DFT results

| formula | symmetry | case | theory | remark | electron affinity χ [eV] |
|---|---|---|---|---|---|
| Ba$_2$SnTe$_3$ | C2/c, monoclinic | (001)-oriented surface, slab thickness = 13.6 Å | HSE06 | - | 2.02 |
| GdOCl | P4/nmm | (100) surface, 3.9 Å film | HSE03 | - | 1.93 |
| Fe$_2$GeO$_5$ | Cmcm, orthorhombic | (001)-oriented surface, slab thickness = 14.2 Å | r²SCAN+rVV10 | - | 6.40 |
| Rb$_2$PdP$_2$ | Cmcm, orthorhombic | (100)-oriented surface, slab thickness = 6.5 Å | HSEsol | - | 0.67 |
| MgPSe$_3$ | - | bismuth incorporated on the selenium sublattice in a sheet, sublattice concentration 1/24 | r²SCAN+D3(BJ) | doubtful | 4.72 |
| K2SnBr4 | C2/m | (001) surface, 15.7 Å film | mBEEF | - | 2.76 |
| ZnTiO3 | P-1 | (001) surface, 10.0 Å film | r²SCAN+D3(BJ) | - | 4.17 |
| CaZnAsCl | R$\bar{3}$m, rhombohedral | atomically thin sheet, layer count 1 | optB86b-vdW | - | 4.11 |
| BaCaSn | Pnma, orthorhombic | (010)-oriented surface, slab thickness = 7.9 Å | r²SCAN+SOC | - | 2.87 |
| MnTeMoO$_6$ | P2$_1$2$_1$2, orthorhombic | atomically thin sheet, layer count 1 | r²SCAN+rVV10 | not the ground state | 4.79 |
| NaCN$_4$H$_3$O | Pmma, orthorhombic | atomically thin sheet, layer count 1 | LDA | - | 1.98 |
| NaPSe$_3$ | P$\bar{1}$, triclinic | (100)-oriented surface, slab thickness = 17.6 Å | r²SCAN | - | 4.23 |
| LiCaBi | Pnma, orthorhombic | (100)-oriented surface, slab thickness = 15.4 Å | HSE06 | - | 2.80 |
| CuIn2Se3Cl | Cm | (010) surface, 10.2 Å film | PBEsol | - | 4.57 |
| Tl$_4$InI$_5$ | Immm, orthorhombic | (010)-oriented surface, slab thickness = 10.3 Å | HSE06 | - | 2.70 |
| CaH2PbO2Br2 | Cm | (010) surface, 7.8 Å film | r²SCAN+rVV10 | - | 2.29 |